Calculated properties

formula, symmetry, system, method, V/N [Å3/atom]
Pb2CdSnTe4, "R3m, No. 160", P = 1 GPa, MACE-MPA-0 (machine-learned potential), 32
Sn2As2Te5, "P-3m1, No. 164", biaxially strained by -1.5% in the (0001) plane, r²SCAN+rVV10, 29